DFT results

Calculations on MgPb3S3Se (space group No. 47) with r2SCAN+rVV10 (remark: doubtful: the gap is so narrow that the bands may be crossed or inverted) yield a theoretical direct band gap of 0.375 eV.